First-principles data

We ran GFN1-xTB (tight binding) on orthorhombic PbSi$_3$C$_2$Ge$_2$ [Cmm2] (-1% uniaxial strain along [001]) and found that its volume is 17.2 Å³/atom. When Ca2RuNbO6 [I4/m] is calculated with revPBE, the volume is 12.3 Å³/atom.